Computed values

We ran r²SCAN on NaGaSi2O6 (space group C2/c) (remark: without LO-TO splitting) and found that its ω_max(Γ) is 1061 cm⁻¹.
We ran r²SCAN on ZnCu2SiTe2S2 (space group Fmm2) (remark: without LO-TO splitting) and found that its ω_max(Γ) is 420 cm⁻¹.
When BaGeB2S6 (space group P1) is calculated with r²SCAN (remark: without LO-TO splitting), the ω_max(Γ) is 699 cm⁻¹.
When formicaite (C2H2CaO4) is calculated with r2SCAN+rVV10 (remark: without LO-TO splitting), the ω_max(Γ) is 2996 cm⁻¹.
We ran r2SCAN+U on Li2CrCl4 (space group C2/c) (remark: without LO-TO splitting) and found that its ω_max(Γ) is 357 cm⁻¹.
When Yb2Sn intermetallic (space group P63/mmc) is calculated with r²SCAN (remark: without LO-TO splitting), the ω_max(Γ) is 138 cm⁻¹.
When strontium palladium fluoride (SrPdF5) (space group C2/c) is calculated with r²SCAN (remark: without LO-TO splitting), the ω_max(Γ) is 591 cm⁻¹.
We ran r²SCAN on magnesium vanadium oxide (Mg2V2O7) (space group C2/c) (remark: without LO-TO splitting) and found that its ω_max(Γ) is 997 cm⁻¹.
When cristobalite-type PON (space group I212121) is calculated with r²SCAN (remark: without LO-TO splitting), the ω_max(Γ) is 1283 cm⁻¹.
We ran r2SCAN+U on NiLiPO4 (space group Cmcm) (remark: without LO-TO splitting) and found that its ω_max(Γ) is 1146 cm⁻¹.
When Mg2Cr3VS8 (space group R-3m) is calculated with r²SCAN (remark: without LO-TO splitting), the ω_max(Γ) is 381 cm⁻¹.
When GdSI (space group Pmmn) is calculated with r2SCAN+rVV10 (remark: without LO-TO splitting), the ω_max(Γ) is 299 cm⁻¹.
When ordered Ba0.8Ca0.2Te (space group R-3m) is calculated with r2SCAN+rVV10 (remark: without LO-TO splitting), the ω_max(Γ) is 188 cm⁻¹.
We ran r2SCAN+U on olivine NiMgSiO4 (remark: without LO-TO splitting) and found that its ω_max(Γ) is 981 cm⁻¹.
We ran r2SCAN+U+rVV10 on indium titanium fluoride (In2TiF6) (space group C2/m) (remark: has imaginary modes; without LO-TO splitting) and found that its ω_max(Γ) is 594 cm⁻¹.
We ran r²SCAN on zinc chromium sulfide (ZnCr5S8) (space group I-4m2) (remark: without LO-TO splitting) and found that its ω_max(Γ) is 377 cm⁻¹.
We ran r²SCAN on cubic BiLi3 (remark: without LO-TO splitting) and found that its ω_max(Γ) is 315 cm⁻¹.
When barium cadmium antimonide (Ba2Cd2Sb3) (space group C2/m) is calculated with r2SCAN+rVV10 (remark: without LO-TO splitting), the ω_max(Γ) is 177 cm⁻¹.
We ran r2SCAN+rVV10 on CdI2-type ZrSe2 (remark: without LO-TO splitting) and found that its ω_max(Γ) is 251 cm⁻¹.
We ran r²SCAN on Ca2BaSi3O9 (space group P-1) (remark: without LO-TO splitting) and found that its ω_max(Γ) is 1069 cm⁻¹.
When BiCoO5P (space group P21/c) is calculated with r2SCAN+U (remark: without LO-TO splitting), the ω_max(Γ) is 1106 cm⁻¹.
We ran r²SCAN on MgSb2O6 (space group P42/mnm) (remark: without LO-TO splitting) and found that its ω_max(Γ) is 799 cm⁻¹.
We ran r²SCAN on CuBiTeO6 (space group Pc) (remark: has imaginary modes; without LO-TO splitting) and found that its ω_max(Γ) is 679 cm⁻¹.
When NbCsB2O6 (space group Pmn21) is calculated with r²SCAN (remark: without LO-TO splitting), the ω_max(Γ) is 1519 cm⁻¹.